DFT results

formula; symmetry; theory; ΔE_mix vs. R-3 RhAl3S6 and R-3 RhSc3S6 [meV/atom]
Al2ScRhS6; R-3; DFT-HSE06; 23.09